Simulation summary

InGa (P4/mmm); r²SCAN+rVV10; magnetic moment 0.00 Bohr magnetons per atom
monoclinic SrGa2O4 (P21/c, No. 14); DFT-HSE06; magnetic moment 0.00 Bohr magnetons per atom
orthorhombic MgZnSc3SbS8 (Pmm2, No. 25); DFT-HSE06; magnetic moment 0.00 Bohr magnetons per atom
La2CuAlO6 (R-3); r²SCAN+U; magnetic moment 0.00 Bohr magnetons per atom
triclinic Rb3ReO5 (P-1, No. 2); r²SCAN0; magnetic moment 0.00 Bohr magnetons per atom
Ba2OS (Pmmn); r²SCAN+rVV10; magnetic moment 0.00 Bohr magnetons per atom
monoclinic Ba2LaNbO6 (C2/m, No. 12); r²SCANh; magnetic moment 0.00 Bohr magnetons per atom
Cs4BaP (P4/nmm); DFT-r2SCAN (remark: the magnetic order is undecided); magnetic moment 0.08 Bohr magnetons per atom